First-principles data

crystal, method, result
"Fd-3m Si(110) on R-3m TlBiS2(01-12), fit 2", r2SCAN+rVV10 with HSE06 band edges, valence-band edge of Si above that of TlBiS2 0.173 eV; conduction-band edge of Si above that of TlBiS2 0.892 eV
"film of TaC(100) [Fm-3m] on HfC(100) [Fm-3m], coincidence cell 2", r2SCAN+rVV10, work of separation (WoS) 1.84 J/m^2; minimum interfacial distance 1.42 Å; ΔΦ (TaC relative to HfC) -0.216 eV
β-Ga2O3/β-Al0.25Ga1.75O3 on β-AlIn0.5Ga0.5O3(001), a dielectric-dependent hybrid + spin-orbit coupling, conduction-band edge of β-Al0.25Ga1.75O3 above that of β-Ga2O3 0.172 eV; computed band gap E_g of β-Ga2O3 4.89 eV; computed band gap E_g of β-Al0.25Ga1.75O3 5.05 eV
"film of Ca(111) [Fm-3m] on CoSi2(111) [Fm-3m], coincidence cell 2", r2SCAN+rVV10, work of separation (WoS) 3.14 J/m^2; minimum interfacial distance 2.94 Å; ΔΦ (Ca relative to CoSi2) -1.96 eV